According to r2SCAN with spin–orbit coupling, olivine LiMgO4P has a valence spin splitting of 0.00 meV, a valence spin splitting coefficient α of 0.00 eV Å, a conduction spin splitting of 0.00 meV and a conduction spin splitting coefficient α of 0.00 eV Å.

According to r²SCAN, Cu5Mn [Cmmm] has an interband ε2 (0.5 eV) of 45, an interband ε2 (0.75 eV) of 22, an interband ε2 (1 eV) of 12, an interband ε2 (1.25 eV) of 10, an interband ε2 (1.5 eV) of 11 and an interband ε2 (2 eV) of 11.

According to r2SCAN shifted to the HSE06 gap, F2Mg3O4Si [Pnma] has an onset of direct absorption at 1 per μm of 7.85 eV, a calculated onset above band gap of 0.66 eV, an onset of direct absorption at 10 per μm of 8.43 eV, a direct absorption at 589 nm of 0.00 per μm and an efficiency of an ideal solar cell 0.5 μm thick by direct absorption of 0.0 %.

At the r²SCAN level, K3S10V5 [P1] shows an electron density of states mass of 3.7 m_e, an effective density of conduction states at 300 K of 1.8e+20 per cm³, a distance to the next conduction band of its spin of 0.10 eV, a distance to the conduction bottom of the other spin of 0.70 eV, a hole mass of 4.4 m_e and a hole density of states mass of 5.0 m_e.

At the HSE level, Br5Cl12Cs2 [C2/m] shows a sizes of the largest moments within atomic spheres (Br) of 0.23 μB.

According to r2SCAN+rVV10 shifted to the HSE06 gap, C14H15NO4 [C2/c] has a refractive index at long wavelengths of 1.76, an electronic permittivity of 3.09, a refractive index at 589 nm of 1.80, a birefringence at long wavelengths of 0.345, a birefringence at 589 nm of 0.388 and a Abbe number of 23.

According to r²SCAN, AsGePt5 [P4/mmm] has an electrons per atom (filled shells, As 4s) of 1.6, a band centre from the Fermi level (filled shells, As 4s) of -13.03 eV, an electrons per atom (filled shells, As 4p) of 3.4 and a band centre from the Fermi level (filled shells, As 4p) of -6.00 eV.

According to r²SCAN, CaCu2GeSi [I4mm] has a bulk modulus of 94 GPa.

According to r²SCAN, Al3Co2Fe [P4/mmm] has a states at the Fermi level of 0.22 per eV per atom.

At the r²SCAN level, Cu5Zn4Te3O18 [C2/c] shows a shear modulus of 40.1 GPa, a Young's modulus of 109 GPa, a Poisson ratio of 0.36, a density of 6.17 g/cm³, a hydrostatic bulk modulus of 132 GPa and a universal anisotropy index of 2.4.

According to r²SCAN, As4Cu3La2Ni [P-4m2] has a mean interband ε2 from 800 to 2500 nm of 23.

At the r2SCAN+rVV10 level, C17H9ClN2O2 [P-1] shows an electron mass (at 2° from b) of 3.4 m_e and an electron mass (at 3° from the normal to the bc plane) of 26 m_e.

At the r²SCAN level, Sr2LaRuO6 [P21/c] shows an electrons per atom (filled shells, O 2p) of 5.0 and a band centre from the valence band top (filled shells, O 2p) of -2.29 eV.

At the r2SCAN shifted to the HSE06 gap level, BCs3O3 [Pbam] shows an onset of direct absorption at 1 per μm of 4.59 eV, a calculated onset above band gap of 0.56 eV, an onset of direct absorption at 10 per μm of 5.37 eV, a direct absorption at 589 nm of 0.00 per μm and an efficiency of an ideal solar cell 0.5 μm thick by direct absorption of 0.0 %.

According to r2SCAN+rVV10, Tl3Nd2NpS6 [C2/m] has a volume of 27.4 Å³ per atom.

According to r²SCAN, Al2NbO9Sr3 [P-3m1] has a volume of 11.6 Å³ per atom.

According to r²SCAN, BaCoLaMg2 [P4/mmm] has a log moment slope with log volume of 5.05 and a hydrostatic bulk modulus of 30.0 GPa.

According to r²SCAN, CrRu4V3 [Pmmm] has an absorption of a small sphere in water (400 to 700 nm) of 7.1 μm²/μm³ and an absorption of a small sphere in water (700 to 1350 nm) of 3.6 μm²/μm³.

According to r2SCAN+U, CaMnMo2O8 [I-4m2] has a gap slope with pressure of -83.0 meV/GPa, a calculated gap slope with log volume of 7.51 eV, a calculated least direct gap slope with log volume of 7.51 eV, a log moment slope with log volume of 0.05 and a hydrostatic bulk modulus of 90.4 GPa.

According to r²SCAN, AlIr2Zr [P4/mmm] has an interband ε2 (0.5 eV) of 16, an interband ε2 (0.75 eV) of 12, an interband ε2 (1 eV) of 7.3, an interband ε2 (1.25 eV) of 6.9, an interband ε2 (1.5 eV) of 11 and an interband ε2 (2 eV) of 15.

At the r2SCAN+rVV10 level, Ba2PdS3 [Immm] shows a nearest neighbours (Pd–S) of 2.37 Å and a nearest neighbours (Ba–S) of 3.13 Å.

At the r²SCAN level, Mg5Rh [C2/m] shows a reflectance (450 nm) of 69 %, a reflectance (550 nm) of 65 %, a reflectance (633 nm) of 63 % and a reflectance (650 nm) of 63 %.

At the r²SCAN level, BaBe(AsO4)F [Cc] shows an electrons per atom (filled shells, Ba 5p) of 5.9, a band centre from the valence band top (filled shells, Ba 5p) of -9.81 eV, an electrons per atom (filled shells, As 4s) of 0.5, a band centre from the valence band top (filled shells, As 4s) of -7.85 eV, an electrons per atom (filled shells, As 4p) of 1.2 and a band centre from the valence band top (filled shells, As 4p) of -4.27 eV.

According to r²SCAN, TaRu3 [P-6m2] has an absorption of a small sphere in water (400 to 700 nm) of 6.1 μm²/μm³ and an absorption of a small sphere in water (700 to 1350 nm) of 2.4 μm²/μm³.

At the r²SCAN level, Ca2In2LaZn2 [R-3m] shows an electrons per atom (filled shells, La 5d) of 2.3, a band centre from the Fermi level (filled shells, La 5d) of -1.95 eV, an electrons per atom (filled shells, La 4f) of 0.1, a band centre from the Fermi level (filled shells, La 4f) of -1.29 eV, an electrons per atom (filled shells, Zn 3d) of 10 and a band centre from the Fermi level (filled shells, Zn 3d) of -7.43 eV.

According to r2SCAN+rVV10, Ce2LaRb3Se6 [C2/m] has a net moment of 0.00 μB per atom.

According to r2SCAN with spin–orbit coupling, Ag3Br7Zr [Cm] has a valence spin splitting of 0.00 meV and a conduction spin splitting of 0.00 meV.

At the r²SCAN level, CoPZr [Pnma] shows a permittivity at 633 nm (ε1) of 5.4 and a permittivity at 633 nm (ε2) of 24.

According to r²SCAN, Au2Ni2Zn3 [C2/m] has an energy of formation of -0.15 eV per atom.

According to HSE, Ag2AsSbTe4 [P2/m] has a calculated band gap of 0.00 eV.

At the r²SCAN level, RaPtO3 [P63mc] shows a volume of 16.4 Å³ per atom.

At the r²SCAN level, Ca2Sn9Y [P4/mmm] shows a plasma frequency of 5.62 eV, a rms Fermi velocity of 9.15 ×10⁵ m/s, a resistivity times mean free path of 15.2 ×10⁻¹⁶ Ω m², a lowest plasma frequency of 5.56 eV, a highest plasma frequency of 5.74 eV and a resistivity times mean free path along best axis of 14.7 ×10⁻¹⁶ Ω m².